| crystal | symmetry | method | remark | result |
|---|---|---|---|---|
| Ba3Pt4In2Ga2 | P-3m1 | r²SCAN | - | interband contribution to ε_2 at 3 eV 8.4; interband contribution to ε_2 at 5 eV 4.4 |
| La₂Ir₄SnSb₃ | P4̄m2, No. 115 | r²SCAN | - | absorption cross section per unit volume of a small sphere in water from 400 to 700 nm 16 μm²/μm³; absorption cross section per unit volume of a small sphere in water from 700 to 1350 nm 6.8 μm²/μm³ |
| Ag₇SiF₁₂ | R3̄, No. 148 | r²SCAN | - | per-atom electron population of the occupied Ag(4d) states 9.8; barycentre of the filled part of the Ag 4d band referenced to the Fermi energy -1.83 eV; per-atom electron population of the occupied Si(3p) states 0.6; barycentre of the filled part of the Si 3p band referenced to the Fermi energy -6.92 eV; per-atom electron population of the occupied F(2p) states 5.7; barycentre of the filled part of the F 2p band referenced to the Fermi energy -4.33 eV |
| RbCuF₃ | I4/mcm, No. 140 | r2SCAN+U | - | per-atom electron population of the occupied Rb(4p) states 6.0; rubidium 4p band centre (filled states only, valence band top at zero) -7.57 eV; per-atom electron population of the occupied Cu(3d) states 9.1; copper 3d band centre (filled states only, valence band top at zero) -2.69 eV; per-atom electron population of the occupied F(2p) states 5.8; fluorine 2p band centre (filled states only, valence band top at zero) -2.39 eV |
| Rb₂YbNb₂O₇ | I4/mmm, No. 139 | r²SCAN | - | Yb 5d projected DOS at the Fermi level (states/eV per Yb atom) 0.009; Yb 4f projected DOS at the Fermi level (states/eV per Yb atom) 4.88; Nb 4d projected DOS at the Fermi level (states/eV per Nb atom) 0.26; O 2p projected DOS at the Fermi level (states/eV per O atom) 0.016 |
| Sc₅P₄S | I4/m, No. 87 | r²SCAN | - | bulk modulus K 104 GPa |
| TiNiP₂ | P4/nmm, No. 129 | r²SCAN | - | formation energy -0.84 eV atom⁻¹ |
| Ba₂CoN₂ | I4/mmm, No. 139 | r²SCAN | - | Curie-Weiss temperature θ_CW 0.84 K |
| Y₂PdGa | Amm2, No. 38 | r²SCAN | - | per-atom electron population of the occupied Y(4d) states 1.9; barycentre of the filled part of the Y 4d band referenced to the Fermi energy -1.86 eV; per-atom electron population of the occupied Pd(4d) states 9.2; barycentre of the filled part of the Pd 4d band referenced to the Fermi energy -3.33 eV; per-atom electron population of the occupied Ga(4s) states 1.2; barycentre of the filled part of the Ga 4s band referenced to the Fermi energy -6.30 eV |
| Zr2Br3Cl | Pmn21 | r2SCAN+rVV10 | - | average Bader charge of Zr 1.37 e; average Bader charge of Br -0.66 e; average Bader charge of Cl -0.75 e |
| Ba₂CaMg | P4mm, No. 99 | r²SCAN | - | ρλ figure of merit along the worst transport axis 78.2 ×10⁻¹⁶ Ω m²; spin polarization of the current 19 % |
| Y₆WO₁₂ | R3̄, No. 148 | r²SCAN | - | bulk modulus K 156 GPa |
| CsRbK₂OI₂ | I4mm, No. 107 | r2SCAN+rVV10 | - | rate of change of the band gap with pressure 102 meV/GPa; theoretical volume deformation potential of the band gap a_V -1.60 eV; theoretical a_V (lowest direct gap) -1.60 eV; bulk modulus 15.7 GPa |
| Au₃InSn | Pmmn, No. 59 | r²SCAN | - | free-carrier plasma frequency 6.31 eV; Fermi-surface rms average of v_F 9.25 ×10⁵ m/s; ρλ 12.2 ×10⁻¹⁶ Ω m²; minimum unscreened plasma frequency 5.95 eV; Drude plasma energy (maximum over directions) 6.64 eV; product of resistivity and electron mean free path along the most favourable axis 11.2 ×10⁻¹⁶ Ω m² |
| Fe₆CoIr | P4/mmm, No. 123 | r²SCAN | - | local magnetic moment on Co 1.99 μ_B; local magnetic moment on Ir 0.79 μ_B |
| NaCaRh₄Ge₄ | P4/mmm, No. 123 | r²SCAN | - | free-carrier plasma frequency 4.21 eV; Fermi-surface rms average of v_F 6.22 ×10⁵ m/s; ρλ 17.9 ×10⁻¹⁶ Ω m²; minimum unscreened plasma frequency 3.86 eV; Drude plasma energy (maximum over directions) 4.82 eV; product of resistivity and electron mean free path along the most favourable axis 14.8 ×10⁻¹⁶ Ω m² |
| BaPbGa₄O₈ | Imm2, No. 44 | r²SCAN | - | energy offset between the first and second valence bands 0.81 eV |
| C₁₈H₂₈FeN₁₄O₂Se₂ | P1̄, No. 2 | r2SCAN+rVV10 | - | atomic volume 9.6 Å3/atom |
| Ce₂PtIn₈ | P4/mmm, No. 123 | r²SCAN | - | d ln M/d ln V 0.68; bulk modulus 65.6 GPa |
| TiPdZn | Ama2, No. 40 | r²SCAN | - | Fermi-level density of states 0.42 per eV per atom |
| Nb₂RhPt₆ | C2/m, No. 12 | r²SCAN | - | unscreened free-electron (Drude) plasma energy 3.27 eV; lowest principal unscreened plasma frequency 2.96 eV; solar absorptance of an opaque sample 36 %; visible light transmittance of a 10 nm film 14 %; bandwidth of hyperbolic dispersion 0.00 eV; average interband ε₂ between 800 and 2500 nm 59 |
| TiTaMo₄ | Cmmm, No. 65 | r²SCAN | - | Ti 3d projected DOS at the Fermi level (states/eV per Ti atom) 0.62; Ta 5d projected DOS at the Fermi level (states/eV per Ta atom) 0.42; Mo 4d projected DOS at the Fermi level (states/eV per Mo atom) 0.37 |
| ZrIrGe₂ | Immm, No. 71 | r²SCAN | - | ρλ figure of merit along the worst transport axis 32.8 ×10⁻¹⁶ Ω m² |
| BaZn₂Ti₂O₇ | Imm2, No. 44 | r²SCAN | - | formation energy -2.75 eV atom⁻¹ |
| Rb₂ZrBr₄Cl₂ | I4/mmm, No. 139 | r2SCAN+rVV10 | - | effective mass of electrons in the (001) plane 1.1 mₑ |
| CsTlCO3 | C2/m | r2SCAN with spin–orbit coupling | - | hole-band spin splitting 0.00 meV; valence-band spin-splitting constant 0.00 eV Å; spin-orbit-induced spin splitting in the conduction band 0.00 meV; coefficient α of the linear-in-k spin splitting in the conduction band 0.00 eV Å |
| La₆SnSe₃S₂ | C2/m, No. 12 | r2SCAN+rVV10 | - | CIELAB lightness L* 60; CIELAB a* 1; CIELAB b* 5; C* value in CIELAB color space 5 |
| Mn2CrO4 | P-1 | r2SCAN+U | - | formation energy -2.19 eV atom⁻¹ |
| Sc₅Si₃ | P6₃/mcm, No. 193 | r²SCAN | metallic, and in good metals electrons carry most of the heat | electronic thermal conductivity from the Wiedemann–Franz law at 300 K 7.9 W/(m K); ratio of bulk modulus to shear modulus 1.21; longitudinal acoustic velocity 7.72 km/s; transverse elastic wave velocity v_t 4.85 km/s; average elastic wave velocity v_m 5.34 km/s; Debye temp. 589 K; amorphous limit of the lattice thermal conductivity 1.3 W/(m K) |
| FrI2F | P4/mmm | r2SCAN+rVV10 | - | EFG tensor eigenvalue V_zz for Fr 13.9 ×10²¹ V/m²; EFG asymmetry parameter η at the Fr site 0.00; EFG tensor eigenvalue V_zz for I 129 ×10²¹ V/m²; EFG asymmetry parameter η at the I site 0.00; I quadrupolar coupling magnitude 2153 MHz; highest I NQR frequency 646 MHz |
| Sr₅Ca₃ | Cmmm, No. 65 | r²SCAN | - | average Bader charge of Sr 0.57 e; average Bader charge of Ca -0.95 e |
| RbSH | P2₁/m, No. 11 | r2SCAN+rVV10 | - | atomic volume 25.6 Å3/atom |